Calculated properties

Task: estimate the HSE06 result for In3BP3As (space group Amm2).
Answer: average electron effective mass 0.11 mₑ

Q: What does AM05 give for MgPb₄SSe₄ (space group I4/m, no. 87) (at p = 6 GPa)?
A: The average electron effective mass is 0.19 mₑ.

Q: What does LDA give for KPSr (space group P4/nmm, no. 129)?
A: The average electron effective mass is 0.27 mₑ.

Task: estimate the AM05 result for CsI₃K₂ (space group P3̄m1, no. 164).
Answer: average electron effective mass 0.35 mₑ

Task: estimate the GGA-PBEsol result for BiI₆InNa₂ (space group R3, no. 146) (remark: doubtful).
Answer: average electron effective mass 0.53 mₑ

Q: What does WC give for ordered Cs₀.₅Rb₀.₅LaO₂ (space group P6̄m2, no. 187)?
A: The average electron effective mass is 0.64 mₑ.

Task: estimate the GLLB-SC result for AlO₄W (space group C2/m, no. 12) (+1.2% isotropic strain within the (001) plane) (remark: doubtful).
Answer: average electron effective mass 4.83 mₑ

Q: What does rVV10 give for C5H7N11O6 (space group P-1)?
A: The average electron effective mass is 4.31 mₑ.

Task: estimate the r²SCAN result for GeLi₂RaSe₄ (space group I4̄2m, no. 121) (under uniaxial strain of -1.6% in the [100] direction).
Answer: average electron effective mass 0.42 mₑ

Task: estimate the rVV10 result for C₃H₁₂AlN (space group R3m, no. 160) (+3.6% isotropic strain within the (112̄0) plane).
Answer: average electron effective mass 1.56 mₑ

Task: estimate the HSE06 result for half-Heusler GePtTi ((110)-plane biaxial strain: +2.4%, cell clamped out of plane) (remark: doubtful).
Answer: average electron effective mass 1.66 mₑ

Q: What does TASK give for ordered In₀.₃₇₅Ga₀.₅Al₀.₁₂₅N (space group Pm, no. 6)?
A: The average electron effective mass is 0.17 mₑ.

Q: What does revTPSS give for Ba₂BrKO₆ (space group R3̄, no. 148)?
A: The average electron effective mass is 0.64 mₑ.

Task: estimate the rev-vdW-DF2 result for O₈P₂Pb₃ (space group C2/m, no. 12) (remark: doubtful: it relaxed to a cell whose proportions differ from the given one's by over 8%).
Answer: average electron effective mass 0.57 mₑ

Task: estimate the r²SCAN result for Mg5HgS4Se2 (space group P3m1) (-1.5% biaxial strain in the (11-20) plane).
Answer: average electron effective mass 0.26 mₑ

Task: estimate the GGA-PBEsol result for BaCaMnO₄ (space group I4mm, no. 107) (uniaxial [001] strain of +1.5%, laterally clamped) (remark: doubtful).
Answer: average electron effective mass 0.40 mₑ